With r2SCAN+rVV10, we obtain for hexagonal WSi4ON6 (space group No. 187) a calculated band gap of 2.22 eV. Calculations on rhombohedral magnesium nickel iridium oxide (Mg2NiIrO6) (space group No. 146) with r2SCAN+U yield a largest atomic moment of 1.53 μB and a magnetisation of 0.11 T. With DFT (r2SCAN), we obtain for trigonal uranium technetium carbide (UTc2C2) (space group No. 164) a formation energy of -0.12 eV per atom. With hybrid DFT (HSE06), we obtain for Na2ZrSi2O7 (space group P-1) a calculated band gap of 6.60 eV. With DFT (r2SCAN), we obtain for rhombohedral intermetallic Ca2Pd6Zn11 (space group No. 166) a volume of 16.1 Å³ per atom. Calculations on Ba3CeNiO6 (space group R-3c) (compare: mixture) with DFT-PBEsol yield a band gap in PBEsol of 1.08 eV. Calculations on tetragonal osmium lead boride (Os4PbB4) (space group No. 86) with DFT-PBE yield a volume of 13.0 Å³ per atom. With r2SCAN+rVV10, we obtain for orthorhombic rubidium bismuth oxide (RbBiO3) (space group No. 63) a density of 7.13 g/cm³, an energy above competing phases of 23 meV/atom and a cohesive energy of 3.68 eV/atom. With r2SCAN+rVV10, we obtain for VReO6 (space group Pc) a volume of 12.2 Å³ per atom. With DFT (r2SCAN), we obtain for AuTaS3 (space group Cmcm) a volume of 18.6 Å³ per atom. Calculations on rhombohedral scandium titanium carbide (Sc3Ti2C5) (space group No. 166) (spin polarisation off) with DFT (r2SCAN) yield a volume of 11.8 Å³ per atom. With DFT (r2SCAN), we obtain for tetragonal intermetallic Ti2Cu (space group No. 139) a volume of 15.2 Å³ per atom. Calculations on orthorhombic calcium praseodymium oxide (CaPr2O4) (space group No. 55) with hybrid DFT (HSE06) (remark: 4f levels left out) yield a calculated least direct gap of 3.89 eV. Calculations on tetragonal calcium manganese technetium oxide (CaMnTc2O6) (space group No. 137) with r2SCAN+U yield a density of 5.72 g/cm³ and an energy above competing phases of -1 meV/atom. With DFT (r2SCAN), we obtain for tetragonal magnesium manganese nitride (MgMnN2) (space group No. 122) a largest atomic moment of 2.28 μB, a magnetisation of 0.00 T, a size of the spin polarisation at Fermi level of 0.0 % and a lead of parallel spins over the best other order of -13.3 meV per magnetic atom. With r2SCAN+U, we obtain for LiCrMo2O8 (space group P2) a density of 4.87 g/cm³ and an energy above competing phases of 40 meV/atom. With DFT (r2SCAN), we obtain for trigonal NbVGeC (space group No. 164) a density of 7.25 g/cm³, an energy above competing phases of 41 meV/atom, a cohesive energy of 6.18 eV/atom and a states at Fermi level of 0.50 per eV per atom. With DFT (r2SCAN), we obtain for monoclinic calcium manganese vanadium oxide (Ca2MnVO6) (space group No. 14) a largest atomic moment of 2.25 μB, a magnetisation of 0.22 T and a size of the spin polarisation at Fermi level of 100 %. Calculations on tetragonal lithium nickel iron oxide (LiNi2FeO4) (space group No. 123) with DFT (r2SCAN) yield a density of 5.81 g/cm³, an energy above competing phases of 43 meV/atom and a cohesive energy of 4.86 eV/atom. Calculations on orthorhombic sodium platinum sulfide (Na2PtS2) (space group No. 36) with r2SCAN+rVV10 yield a volume of 19.6 Å³ per atom. Calculations on orthorhombic NiO(OH) (space group No. 36) with DFT (r2SCAN) (remark: the magnetic order is undecided) yield a largest atomic moment of 0.85 μB, a magnetisation of 0.00 T and a lead of parallel spins over the best other order of -1.5 meV per magnetic atom. With r2SCAN+U, we obtain for RbCoF4 (space group C2/c) a largest altermagnetic splitting of 0.11 eV, a mean altermagnetic splitting of 0.020 eV and a lead of the best altermagnetic order over the best other of 1.9 meV per magnetic atom. Calculations on monoclinic manganese iron oxide (MnFeO3) (space group No. 5) with a study of an altermagnet's splitting in HSE06 (with r2SCAN+U's k-mesh correction) (remark: from a coarse k-mesh) yield a mean altermagnetic splitting in HSE06 of 0.062 eV. With DFT-PBE, we obtain for ZrIBr (space group R-3m) a formation energy of -1.07 eV per atom.